- tetragonal NiCd₄ (No. 139): PET-OMat-S (machine-learned potential) (remark: without LO-TO splitting) ω_max(Γ) 189 cm⁻¹